{"compound": "monoclinic LiN6NaSi4", "space_group": "Cm", "method": "PET-OMat-S (machine-learned potential)", "bulk modulus B0 [GPa]": 167}
{"compound": "Cs2CaZnBr6", "space_group": "Fm-3m", "method": "PET-MAD-S 1.6 (machine-learned potential)", "bulk modulus B0 [GPa]": 26}
{"compound": "monoclinic Pd-Ni compound PdNi2", "space_group": "C2/c", "method": "EAM (force field)", "bulk modulus B0 [GPa]": 148}
{"compound": "L12 PdAu3", "space_group": "Pm-3m", "method": "DFT-r2SCAN", "bulk modulus B0 [GPa]": 160}
{"compound": "orthorhombic O8SiSn3", "space_group": "Immm", "method": "rigid-ion Morse (force field)", "bulk modulus B0 [GPa]": 226}
{"compound": "hexagonal C2SiW", "space_group": "P63mc", "method": "DFT (LDA)", "bulk modulus B0 [GPa]": 244}
{"compound": "orthorhombic Ge4O16Si2SnTi", "space_group": "Pmm2", "method": "MACE-MPA-0 (machine-learned potential)", "bulk modulus B0 [GPa]": 214}
{"compound": "trigonal ScInN2 (scandium indium nitride)", "space_group": "P3m1", "method": "DFT-r2SCAN", "bulk modulus B0 [GPa]": 142}
{"compound": "orthorhombic WIrO4 (tungsten iridium oxide)", "space_group": "Cmmm", "method": "PET-OMat-S (machine-learned potential)", "remark": "doubtful: it relaxed to a cell whose proportions differ from the given one's by over 8%", "bulk modulus B0 [GPa]": 244}
{"compound": "monoclinic Al8As7P", "space_group": "Cm", "method": "GFN1-xTB (tight binding)", "bulk modulus B0 [GPa]": 68}
{"compound": "AuIn2Sn2", "space_group": "Aea2", "method": "PET-OMat-S (machine-learned potential)", "bulk modulus B0 [GPa]": 48}
{"compound": "orthorhombic LaLuO3 (lanthanum lutetium oxide)", "space_group": "Imma", "method": "SevenNet-0 (machine-learned potential)", "bulk modulus B0 [GPa]": 134}